hybrid DFT (HSE06) run on ordered Ge0.5Si2.5N4 (space group I-4, #82), neutral vacant Si site (site 1 of 2), 28-atom cell finished: calculated widest gap near the Fermi level = 2.689 eV, calculated gap between filled and empty levels = 1.538 eV, net spin moment of the cell = 4 μB, largest spin moment on one atom = 0.558 μB
PET-OMat-S (machine-learned potential) run on NbTi2Zn (space group P4/mmm, #123), neutral vacant Ti site, 32-atom cell, from the pure elements finished: defect formation energy = 2.1 eV
DFT (PBEsol) run on Ge4Ni2Pd (space group R-3m, #166), neutral vacant Ge site (6-fold site), 28-atom cell, from the pure elements finished: defect formation energy = 2.0 eV
HISS run on AlAu2Hf (space group P63/mmc, #194) finished: density of states within about 0.2 eV of the Fermi level = 0.329 states/eV per atom
optB88-vdW run on Ca3Ga3PtSn2 (space group P31m, #157) finished: density of states within about 0.4 eV of the Fermi level = 0.384 states/eV per atom
r2SCAN+rVV10 run on GeY (001) (space group I41/amd, #141), 10.6 Å film finished: work function = 2.7 eV
vdW-DF-C09 run on AlCo3Ti2 (space group Cmmm, #65) finished: density of states within about 0.4 eV of the Fermi level = 0.873 states/eV per atom, spin polarisation near the Fermi level = 11.06 %, largest spin moment on one atom = 0.528 μB
hybrid DFT (HSE06) run on Ag14SnGe (space group Amm2), neutral Ag vacancy (site 4 of 7), 32-atom cell finished: density of states within about 0.4 eV of the Fermi level = 0.250 states/eV per atom
PBEsol0 run on ordered Ga0.5Al0.5As0.5Sb0.5 (space group P3m1, #156), neutral antisite As on the Sb sublattice, 36-atom cell (remark: doubtful: the run may have ended in a false, metastable or unconverged electronic or spin state) finished: calculated widest gap near the Fermi level = 0.772 eV, calculated gap between filled and empty levels = 0.772 eV
DFT (PBEsol) run on TiWMoAl (space group F-43m), (110) surface, 6.6 Å film finished: density of states within about 0.2 eV of the Fermi level = 0.887 states/eV per atom
hybrid DFT (HSE06) run on ordered Sc0.75Al0.25N (space group P2/m, #10), neutral vacant N site (site 4 of 6), 32-atom cell (remark: doubtful) finished: calculated widest gap near the Fermi level = 0.475 eV
HSE03+SOC run on CLiNS (space group Pnma, #62), Te-on-S substitution, 1 in 16 finished: calculated widest gap near the Fermi level = 3.982 eV, calculated gap between filled and empty levels = 3.982 eV